a 4-atom Ni cluster on monolayer WS2, lowest form found, unreacted with the surface / DFT (PBEsol) (remark: the same calculation in r2SCAN+rVV10 missed its lab check) / energy per atom to break the cluster up completely into isolated adatoms on the surface: 0.13 eV / detachment energy of one atom to an isolated adatom: 0.18 eV / formation energy per atom relative to the bulk metal: 1.52 eV / average binding energy per atom of the supported cluster, free-atom reference (positive = bound): 3.94 eV / binding energy relative to separate adsorbed clusters of 2 and 2 atoms (positive if bound): 0.34 eV
isolated slab with 6 metal-atom layers built from bulk P42/nmc HfO2 in the (101) orientation, indexed on a 3.6 × 3.6 × 5.2 Å cell, bare, doped with 1 Ca for Hf and 1 O vacancy per 45 Å² cell, dopants in the outermost cation layer / r2SCAN+rVV10 (remark: this method missed its lab check; includes the doped film's leaving its phase; the doped film is only metastable with the dopants in the middle) / segregation energy from the film's middle (negative if favorable): -2.436 eV per Ca